DFT results

formula; symmetry; theory; result
Y5Tl4In; P4/mmm; DFT (r2SCAN); "avg. Bader vol. (Y) 18.6 Å3; avg. Bader vol. (Tl) 35.5 Å3; avg. Bader vol. (In) 34.8 Å3"
Rb2AlHF4; P4/mmm; r2SCAN shifted to the HSE06 gap; "energy at which direct absorption first reaches 1 per micrometre 7.27 eV; computed absorption edge offset above Eg 0.70 eV; energy at which direct absorption first reaches 10 per micrometre 7.77 eV; α_dir(589 nm) 0.00 per μm; limiting efficiency of a 0.5-micrometre-thick solar cell based on the direct absorption spectrum 0.0 %"
CaYbH2Cl2; P4mm; hybrid DFT (HSE06); computed energy band gap 2.63 eV
K3NaCu2F9; P-3m1; DFT (r2SCAN); "in-plane (ab) electron effective mass 16 m_0; electron effective mass along c 48 m_0"